Simulation summary

PtPd3Te6 [Cm] by r2SCAN meta-GGA (remark: doubtful: it includes the strain energy of another functional's geometry) -> ΔH_mix relative to Pt2Te3 (R-3m) and Pd2Te3 (R-3m) 14.42 meV per atom